Computed values

When CaAl2Te4 (P4/nbm) is calculated with r²SCAN (remark: without LO-TO splitting), the highest zone-center phonon frequency is 371 cm-1.